crystal	symmetry	case	method	result
Ca2Si3O8	C2/m	+1% biaxial strain in the (001) plane	hybrid DFT (HSE06)	calculated minimum direct band gap 6.566 eV; optical transition energy (median) 14.78 eV; strain-induced change in total energy 1.399 meV per atom; ⟨σ_∥⟩ (tension positive) 2.334 GPa
rhombohedral Sc2FeCo3	#166	(0001) biaxial strain, ε = -1.6%	hybrid DFT (HSE06)	magnetization M 0.85 μB per atom
rhombohedral LaTlS2	#166	-	DFT (PBEsol)	enthalpy of formation -1.50 eV per atom
SrCaFeGeO6	F-43m	-	BEEF-vdW	power reflection coefficient at 589 nm 41.92 %; optical constant n at 589 nm 1.393; optical extinction coefficient at a wavelength of 589 nm 1.966; optical constant n at 193 nm 1.911; optical extinction coefficient at a wavelength of 193 nm 0.572